At the PBEsol + Boltzmann transport level, LuPd2Si2 [I4/mmm] (remark: the same calculation in r2SCAN missed its lab check) shows an electron mean free path in the a direction at 295 K, as the ρλ product over the electron-phonon resistivity of 6.11 nm, a c-axis electron mean free path at 295 K, ρλ/ρ_ph of 7.64 nm, a current-weighted electron mean free path along the a axis at 295 K of 7.27 nm and a current-weighted electron mean free path along the c axis at 295 K of 8.33 nm.

At the RPBE + Boltzmann transport level, Ni2Si [Pnma] (remark: the same calculation in r2SCAN missed its lab check) shows an electron mean free path in the a direction at 295 K, as the ρλ product over the electron-phonon resistivity of 5.54 nm, an electron mean free path λ along b at 295 K, from the ρλ product and the phonon-limited resistivity of 6.15 nm, a c-axis electron mean free path at 295 K, ρλ/ρ_ph of 5.49 nm, a current-weighted electron mean free path along the a axis at 295 K of 6.64 nm, a b-axis electron mean free path at 295 K (current-weighted average) of 7.33 nm and a current-weighted electron mean free path along the c axis at 295 K of 6.14 nm.